| formula | system | method | electron affinity χ [eV] |
|---|---|---|---|
| ZrS2 | 2D form, +0.75% uniaxial strain along the shortest lattice vector | DFT-HSE06 | 5.09 |
| WMoS4 | sheet, +1% uniaxial strain in its plane, at right angles to a shortest lattice vector | DFT-r2SCAN | 4.28 |